Calculated properties

Crystal & Space group & System & Functional & Remark & Result \\
\hline
Bi2 O1 Sr4 & I4mm & - & WC & - & calculated bandgap 0.9 eV \\
Al1 Hf2 Ni1 & Pmm2 & - & PET-OMat-S (machine-learned potential) & - & compression modulus 112 GPa \\
Ru4 Ti1 V3 & P4/mmm & - & DFT (PBEsol) & - & mass density 9.406 g cm⁻³; mean NN distance 2.587 Å; unit cell dimension a 4.225 Å; c-axis length 5.983 Å; avg. NN distance at the Ti site (8 neighbors) 2.591 Å \\
C2 Ge1 Pb5 & P3m1 & - & HSE06 hybrid DFT & - & formation energy per atom 0.9 eV per atom \\
Ga1 S1 Sb1 Se2 & R3m & - & B3PW91 & - & calculated bandgap 1.6 eV \\
Al1 Y1 Zn2 & R$\bar{3}$m & - & SCAN & - & cell volume per atom 19 Å³/atom \\
Ag1 In1 Ti6 & Pm$\bar{3}$ & - & DFT (PBEsol) & - & cell volume per atom 17 Å³/atom \\
LaAgO2 & P63/mmc & - & HSE06+BSE & doubtful & E$_b$^exc of the direct-exciton ground state 0.684 eV; BSE refractive index at 589 nm 2.273 \\
Bi2 Cl1 O4 Sm1 & P4/mmm & - & PBEsol+SOC & - & mean density of states in a window of roughly ±0.2 eV centred on E$_F$ 0.784 states/eV per atom; largest local spin magnetic moment μ$_{spin}$ 4.931 μ_B; largest single-atom μ$_{orb}$ (magnitude) 1.713 μ_B \\
rubidium dibromoiodide (RbIBr$_2$) & R$\bar{3}$m & - & AM05 & - & calculated bandgap 1.6 eV \\
In1 Sb1 Sn1 & P3m1 & uniaxial strain ε = +1.5% along [0001] & HSE06 hybrid DFT & - & mean density of states in a window of roughly ±0.2 eV centred on E$_F$ 0.309 states/eV per atom; average Fermi velocity 10.40 10⁵ m/s \\
Mg6S5Se & C2/m & - & r2SCAN meta-GGA & - & cell volume per atom 18 Å³/atom \\
As1 B2 Sb1 & P$\bar{4}$m2 & [100]–[001] shear strain: +4.5% & DFT (PBEsol) & - & lowest Γ-point phonon frequency excluding acoustic modes (imaginary reported as negative) 152.0 1/cm; isotropic average of the lattice thermal conductivity tensor at 300 K 262.8 W/m-K; κ$_{lat}$ ⊥ c at 300 K 298.3 W/m-K; c-axis component of the lattice thermal conductivity tensor at 300 K 191.8 W/m-K; direction-averaged lattice contribution to the thermal conductivity at 300 K with every element isotopically pure 334.8 W/m-K \\
Ag1 Ga3 Sr2 & P$\bar{6}$m2 & - & DFT (PBEsol) & - & calculated bandgap 0.0 eV \\
H1 In1 Se1 & P$\bar{1}$ & - & DFT-LDA & doubtful: it relaxed to a cell whose proportions differ from the given one's by over 8% & lowest Γ-point phonon frequency excluding acoustic modes (imaginary reported as negative) 39.94 1/cm \\
In1 Ir1 Pd1 & C2/m & - & AM05 & doubtful: it includes the strain energy of another functional's geometry & formation energy per atom -0.1 eV per atom \\
YCo2GeAs & Fmm2 & - & WC & - & magnetization M 0.3 μB/atom \\
Re1 S3 Se1 V1 & P3m1 & at the lattice parameters of WReS$_3$Se & r²SCAN+D3(BJ) & - & spin polarization P close to the Fermi level -4.17 %; largest local spin magnetic moment μ$_{spin}$ 0.825 μ_B \\
BeZnSe2 & I-42d & - & r2SCAN meta-GGA & - & formation energy per atom -0.9 eV per atom \\
As3 Be1 Cd1 Sb1 Sn2 & Cm & -1.2% isotropic strain within the (001) plane & r2SCAN meta-GGA & - & strain-induced change in total energy 2.105 meV atom⁻¹; mean in-plane stress (negative in compression) -1.079 GPa \\
Pb1 Te3 & P4/mmm & - & HSE06 hybrid DFT & - & calculated bandgap 0.0 eV \\
Al1 Cu1 Pt2 & Pmmm & - & r2SCAN meta-GGA & - & λ$_{ep}$ 0.158; 300 K electron mean free path 29.32 nm \\
Mg3HgSe2Te2 & P3m1 & - & HSE06 hybrid DFT & - & formation energy per atom -1.0 eV per atom \\
Al3 Cu2 Ir1 & Cmmm & - & r²SCAN+rVV10 & - & formation energy per atom -0.5 eV per atom \\